First-principles data

Calculations on CsCl-type LuHg with optB88-vdW yield a mean density of states in a window of roughly ±0.2 eV centred on EF of 0.697 states/eV per atom and a Fermi velocity averaged over the Fermi surface of 5.004 10⁵ m/s.